Computed values

Task: estimate the the study of a defect (r2SCAN+rVV10, against HSE06's band edges) result for Sb on the Se site in molybdenum sulfide selenide [P-3m1, no. 164].
Answer: defect's formation energy in mid-gap, under the growth that favours it 0.49 eV